Compound & Space group & System & Functional & Result \\
\hline
V12MoW & P-1 & - & DFT (LDA) & electronic density of states near the Fermi level (within about 0.4 eV) 1.439 states/eV per atom \\
W$_5$Mo$_2$C$_7$ & P-6m2, #187 & Zr-for-W substitution (ZrW) (site 1 of 3), 20% Zr substitution & rMGGAC & electronic density of states near the Fermi level (within about 0.4 eV) 0.277 states/eV per atom \\
ScHfGa$_6$ & P4/mmm, #123 & neutral Ga vacancy (VGa) (next to 8 Ga and 4 Sc), calculated in a cell of 32 atoms & HISS & electronic density of states near the Fermi level (within about 0.4 eV) 0.271 states/eV per atom \\
YAg2Al2 & Cmme & - & AM05 & electronic density of states near the Fermi level (within about 0.4 eV) 0.508 states/eV per atom \\
BaSr$_2$Ru$_3$O$_9$ & R3m, #160 & - & DFT (r2SCAN) & electronic density of states near the Fermi level (within about 0.4 eV) 0.587 states/eV per atom \\
B20 PtAl & P2$_1$3, #198 & - & DFT (r2SCAN) & electronic density of states near the Fermi level (within about 0.4 eV) 0.227 states/eV per atom \\
Zr2CoS4 & Cm & - & DFT (r2SCAN) & electronic density of states near the Fermi level (within about 0.4 eV) 0.290 states/eV per atom; spin polarisation near the Fermi level -72.35 %; largest local magnetic moment (spin contribution) 1.293 μB \\
RbIn$_4$ & I4/mmm, #139 & neutral antisite In on the Rb sublattice (InRb), calculated in a cell of 25 atoms & DFT (PBEsol) & electronic density of states near the Fermi level (within about 0.4 eV) 0.371 states/eV per atom \\
tistarite (titanium(III) oxide) & - & Ge-for-Ti substitution (GeTi), 1/16 substitution & GFN1-xTB (tight binding) & electronic density of states near the Fermi level (within about 0.4 eV) 1.458 states/eV per atom \\
Zr$_3$Au$_3$Cu$_2$ & P-62m, #189 & - & DFT (PBEsol) & electronic density of states near the Fermi level (within about 0.4 eV) 0.896 states/eV per atom \\
Ti$_3$CAsN & P-3m1, #164 & - & TASK & electronic density of states near the Fermi level (within about 0.4 eV) 0.330 states/eV per atom \\
ZrVNi$_4$Ga$_2$ & P4/mmm, #123 & - & AM05 & electronic density of states near the Fermi level (within about 0.4 eV) 0.771 states/eV per atom \\
Sr5Mg & R32 & Zr substituting for Sr (next to 3 Mg and 9 Sr), 1 in 20 & DFT (r2SCAN) & electronic density of states near the Fermi level (within about 0.4 eV) 1.266 states/eV per atom \\
MgPt6Ga & P4/mmm & Cu substituting for Pt (next to 4 Mg and 8 Pt), 1 in 24 & DFT (r2SCAN) & electronic density of states near the Fermi level (within about 0.4 eV) 0.631 states/eV per atom \\
TiTa$_2$Mo & Immm, #71 & - & SOGGA11 & electronic density of states near the Fermi level (within about 0.4 eV) 1.167 states/eV per atom \\
Ru$_2$NiB$_2$ & P4/mbm, #127 & Pt-for-Ni substitution (PtNi), 1/8 substitution & rMS-RPBEl & electronic density of states near the Fermi level (within about 0.4 eV) 0.632 states/eV per atom \\